{"formula": "slab model of the monoclinic HfO₂ (111) surface (P21/c, free-standing, 5 cation layers)", "case": "H₂O uptake: 6 per 49 Å² per face", "xc": "r2SCAN+rVV10", "remark": "not checked against measurements", "spacing between cation layers 1 and 2 (counted from the surface, mean of both faces) [Å]": 2.814, "spacing between cation layers 2 and 3 (counted from the surface, mean of both faces) [Å]": 2.819}